DFT results

Task: estimate the r2SCAN+rVV10 result for a surface Ta atom (bonded to 10 Ta, and to Al of the adsorbate; level with the adsorbate-free surface's top heavy atom) beside the adsorbed product of the step AlCl3 → AlCl2* + Cl* on Ta(110) (clean surface) (coverage 0.81 per nm²) (remark: the product may have lower forms).
Answer: Ta-Ta bond length (min) 2.75 Å, longest Ta–Ta bond length 3.30 Å and Ta–Al(ads) bond length 2.70 Å